Calculated properties

Crystal & Space group & Theory & Remark & Highest-frequency Γ mode without LO–TO splitting [1/cm] \\
\hline
Ge5SSe2Te2 & Cm & MACE-MPA-0 (machine-learned potential) & without LO-TO splitting & 229 \\
Bi2Sb2Se3Te3 & Cm & PET-OMat-S (machine-learned potential) & without LO-TO splitting & 173 \\
GeSi5W3 & Cm & PET-MAD-S 1.6 (machine-learned potential) & without LO-TO splitting & 430 \\
PdSi2Ti & Pmn21 & PET-MAD-S 1.6 (machine-learned potential) & without LO-TO splitting & 377 \\
AlN2W & P3m1 & DFT (PBE) & without LO-TO splitting & 747 \\
HfN2Zr & P-6m2 & DFT (PBEsol) & without LO-TO splitting & 657 \\
Ru4Co3 & R-3m & SevenNet-l3i5 (machine-learned potential) & without LO-TO splitting & 323 \\
MoTaW3 & Fmm2 & EAM (force field) & without LO-TO splitting & 239 \\